Calculated properties

harmonic transition-state theory on rev-vdW-DF2 predicts that Co(CH₂CHCH₂)(CO)₃* → Co(CH₂CHCH₂)(CO)₂* + CO* on Si-terminated CoSi₂(111) with 5.4 CH₃ nm⁻² preadsorbed (1.49 nm² cell) (remark: this method missed its lab check on clean surfaces' barriers; the surface itself rearranges; any barrier to entering the layer is left out; only an estimate, as no saddle converged; may be too fast, as any rise to the separated fragments isn't counted) has a log10 of the reactive sticking probability at 300 °C, assuming no blocking by the layer of -1.6.

harmonic transition-state theory on r2SCAN+rVV10//rev-vdW-DF2 predicts that the reaction AlH3(N(CH3)3)* → AlH3* + N(CH3)3* on Al/Ir-terminated IrAl(110) precovered with 15.6 Ir per nm² (1.02 nm² cell) (remark: the same calculation in rev-vdW-DF2 missed its lab check on clean surfaces' barriers; no saddle, and the path may rise further; may be too fast, as any rise to the separated fragments isn't counted) has a reactive sticking coefficient at 300 °C (log10) of 0.0.

harmonic transition-state theory on RPBE//rev-vdW-DF2 predicts that the reaction Rh(EtCp)(chd)* → Rh(cyclo[C(CHCH3)CHCHCHCH])(chd)* + H* on Rh(211) precovered with 7.9 NH per nm² (1.78 nm² cell, chd: 1,3-cyclohexadiene) (remark: may be too fast, as any rise to the separated fragments isn't counted) has a log10 of the reactive sticking probability at 300 °C, assuming no blocking by the layer of -21.1.

harmonic transition-state theory on RPBE//rev-vdW-DF2 predicts that the reaction Ru(cymene)(chd)* → Ru(cymene)* + chd* on Ru(0001) precovered with 5.7 NH per nm² (1.59 nm² cell, chd: 1,3-cyclohexadiene, cymene: p-cymene) (remark: the barrier may be too high, as the path starts above the reactants' lowest state; may be too fast, as any rise to the separated fragments isn't counted) has a log10 of the reactive sticking probability at 300 °C, assuming no blocking by the layer of -38.5.